First-principles data

At the DFT (PBEsol) level, Cd5HgSe4Te2 (P3m1) (+1.5% uniaxial strain along [11-20]) shows an atomic volume of 30 A^3/atom.
At the r2SCAN meta-GGA level, Be2ZnCdTe4 (Pm) shows a ρ of 5.455 g cm⁻³, an average nearest-neighbor distance of 2.517 angstrom, an a of 5.996 angstrom, a cell length b of 4.207 angstrom, a cell length c of 8.524 angstrom and an angle β between the conventional lattice vectors a and c of 90.01 degrees.